Simulation summary

LAK on r²SCAN geometries predicts that an O atom (bonded to 1 In, 1 Ga and 1 Zn; 3.12 Å from the defect) at interstitial H (charge -1; as a hydroxyl; nearest metals Zn at 2.4 Å, Zn at 2.5 Å, Ga at 2.5 Å, Zn at 2.9 Å and Zn at 3.1 Å) in InGaZnO4 quenched into the amorphous state at 270 K ps⁻¹ (remark: such values missed their lab check; a learned potential made the glass; metals trap two of the electrons, and in HSE06 such forms are almost never as stable as charge +1; the sign means little, as η is near 1) has a quadrupole coupling C_Q of ¹⁷O of -4.66 MHz.